clean W(110), surface W atom (bonded to 10 W, and to 2 N of the adsorbate; level with the adsorbate-free surface's top heavy atom; one of 2 alike) beside reacted N2O (split into N2 (on W) and O (on W)), coverage 0.88 per nm² by r2SCAN+rVV10 (remark: other products may be lower) -> shortest bond length W-W 2.68 Å, longest bond length W-W 3.25 Å, shortest bond length W-N (to the adsorbate) 2.20 Å, longest bond length W-N (to the adsorbate) 2.22 Å